DFT results

- 4H-SiC, P-on-Si substitution paired with a Ga-on-Si substitution, 4H polytype, charge 0, Cs symmetry, atom: the defect's P, with 4 C as neighbours: r2SCAN single-atom (Einstein) wavenumber (stiffest axis, with all other atoms held) 538 cm-1, single-atom (Einstein) wavenumber (middle axis, with all other atoms held) 514 cm-1, single-atom (Einstein) wavenumber (softest axis, with all other atoms held) 510 cm-1
- anatase (TiO2), N-on-O substitution paired with a F-on-O substitution, charge 0, Cs symmetry, atom: the defect's N, with 3 Ti as neighbours: HSE06 at r2SCAN's lattice single-atom (Einstein) wavenumber (stiffest axis, with all other atoms held) 755 cm-1
- wurtzite AlN (space group P63mc), Mg on Al's site next to interstitial H, charge 0, Cs symmetry, atom: the defect's H, with 1 N as neighbours: r2SCAN single-atom (Einstein) wavenumber (stiffest axis, with all other atoms held) 3143 cm-1, single-atom (Einstein) wavenumber (middle axis, with all other atoms held) 969 cm-1, single-atom (Einstein) wavenumber (softest axis, with all other atoms held) 955 cm-1
- h-BN (space group P63/mmc), Mg on B's site next to N on B's site, at the measured lattice, charge +2, C1 symmetry, atom: the defect's N, with 3 N as neighbours: RPBE single-atom (Einstein) wavenumber (stiffest axis, with all other atoms held) 1172 cm-1